DFT results

Formula & Symmetry & Theory & Formation energy [eV/atom] \\
\hline
Tb₂CrGa₆Ge₂ & P4/mmm, no. 123 & PBE & -0.4 \\